We ran PET-OMat-S (machine-learned potential) on ordered Ga0.5Al0.5N in No. 123 and found that its V/N is 9 Å³ per atom.